Calculated properties

compound & space group & system & functional & remark & result \\
\hline
B2 RuAl & - & Co_Ru & RPBE & not checked against measurements & principal value of the isotropic elastic dipole tensor, P (positive = expansive) -3.8 eV \\
O vacancy with added N near the amorphous SiO2/amorphous InGaZnO4 interface (model 2) & - & at a depth of 0.5 Å in amorphous InGaZnO4 from interface 1 & hybrid DFT (HSE06) & one site in one model; includes a wider rearrangement of the stack; not checked against measurements & N binding energy at fixed charge state q = +1 (free-atom reference, positive = bound) 2.93 eV; N binding energy at fixed charge state q = 0 (free-atom reference, positive = bound) 4.85 eV \\
beta-Ga2O3 & C2/m & Cr on Ga's site, charge +1, spin 1, on the Ga site with 6 O at a mean 2.00 Å, about Cs symmetry, nucleus: Ga with 4 O at 1.83 to 1.86 Å, 3.33 Å from the atom with the most spin, mean of 2 alike & hybrid DFT (HSE06) & the isotropic part lacks core polarization & smallest-magnitude principal value of the ⁶⁹Ga hyperfine tensor 16.3 MHz; ⁶⁹Ga A-tensor eigenvalue of intermediate magnitude 16.4 MHz; ⁶⁹Ga principal hyperfine coupling constant (largest in magnitude) 20.2 MHz \\
HfSi2 & Cmcm & C on Si's site, the 4c Si site whose nearest neighbor is Si at 2.58 Å & LAK + defect scattering theory & not checked against measurements & Tr(Δρ0)/(3c) (c → 0) 37.4 μΩ cm per at.% \\